Crystal; Space group; Method; Result
CeCs3S6Y2; C2/m, no. 12; r2SCAN+rVV10 shifted to the HSE06 gap; "energy at which direct absorption first reaches 1 per micrometre 3.21 eV; theoretical energy difference ΔE (absorption onset minus band gap) 0.43 eV; energy at which direct absorption first reaches 10 per micrometre 5.27 eV; coefficient of direct absorption for 589 nm light 0.00 per μm; ideal PCE at 0.5 μm absorber thickness (direct transitions only) 3.2 %"
PdSc3Si3; C2/m, no. 12; DFT (r2SCAN); "⟨q_Bader⟩(Sc) 1.52 e; ⟨q_Bader⟩(Pd) -1.20 e; ⟨q_Bader⟩(Si) -1.12 e"
Ba2NiPt6Si; R-3m, no. 166; DFT (r2SCAN); "imaginary part of the interband dielectric function at 0.5 eV 40; imaginary part of the interband dielectric function at 0.75 eV 24; imaginary part of the interband dielectric function at 1 eV 23; imaginary part of the interband dielectric function at 1.25 eV 27; imaginary part of the interband dielectric function at 1.5 eV 30; imaginary part of the interband dielectric function at 2 eV 18"
Ag3Ba2GaZn4; P-4m2, no. 115; DFT (r2SCAN); "imaginary part of the interband dielectric function at 3 eV 5.1; imaginary part of the interband dielectric function at 5 eV 4.1"
ordered Mg0.2Zn0.8Pd; P4/mmm, no. 123; DFT (r2SCAN); "Pd 4d contribution to N(EF) in states per eV per Pd atom 0.11; Zn 3d contribution to N(EF) in states per eV per Zn atom 0.006"
Br6KLi2U; C2/c, no. 15; r2SCAN+U; m(U) 2.78 μ_B
FePt9In2; P4/mmm; DFT (r2SCAN); "Fe 3d contribution to N(EF) in states per eV per Fe atom 0.22; Pt 5d contribution to N(EF) in states per eV per Pt atom 0.72; In 5s contribution to N(EF) in states per eV per In atom 0.10; In 5p contribution to N(EF) in states per eV per In atom 0.095"
O12V2Y5; C2/m, no. 12; r2SCAN+U; magnetic moment 0.0 μB per atom
Ga3PdPt4Y2; P-4m2, no. 115; DFT (r2SCAN); "ε1 at 633 nm -4.4; optical dielectric constant (imaginary part, 633 nm) 15"
O6ScSr2W; P-1, no. 2; r2SCAN+U; "electron effective mass mn* (density of states) 1.9 m_0; 300 K effective density of conduction-band states NC 6.5e+19 cm⁻³; energy distance to the next-lowest conduction band with the same spin orientation 0.08 eV; hole mass 5.5 m_0; density of states effective mass of holes 11 m_0; effective density of states at the valence band edge at 300 K 9.2e+20 cm⁻³"
CaN2Sn2; R-3m, no. 166; r2SCAN+rVV10 shifted to the HSE06 gap; "theoretical energy difference ΔE (absorption onset minus band gap) 0.29 eV; energy at which direct absorption first reaches 10 per micrometre 2.54 eV; coefficient of direct absorption for 589 nm light 0.61 per μm; ideal PCE at 0.5 μm absorber thickness (direct transitions only) 17.6 %"
Ca2K2O7Si2; P-31m, no. 162; r2SCAN shifted to the HSE06 gap; "n∞ 1.65; high-frequency dielectric constant 2.74; refractive index at 589 nm 1.67; birefringence in the long-wavelength limit 0.012; birefringence Δn at 589 nm 0.012; V-number 65"
Ac2CeNiO6; C2/m, no. 12; r2SCAN+U; "avg. Bader vol. (Ce) 14.8 Å^3; avg. Bader vol. (Ni) 9.0 Å^3; avg. Bader vol. (Ac) 21.6 Å^3; avg. Bader vol. (O) 13.5 Å^3"
C8H10N4NiO6S2; P-1, no. 2; r2SCAN+rVV10; "energy above the ground-state hull 128 meV/atom; E_coh per atom 4.81 eV/atom; density ρ 2.13 g cm⁻³"
MoCrRh4; Amm2; DFT (r2SCAN); "abs(CQ) for Cr 1.52 MHz; maximum chromium nuclear quadrupole resonance (NQR) frequency 0.863 MHz"
Ti6RhIr; Cmmm; DFT (r2SCAN); "imaginary part of the interband dielectric function at 3 eV 15; imaginary part of the interband dielectric function at 5 eV 11"